## Ag at the Σ13 (431) symmetric tilt grain boundary about [-111] in bcc Mo, solute replacing Mo at 2.9 Å from the GB plane, coverage of 1 atom per 1.01 nm²
DFT (r2SCAN) results
remark: this method missed its lab check
segregation energy from a substitutional site in bulk Mo (negative if bound): -0.12 eV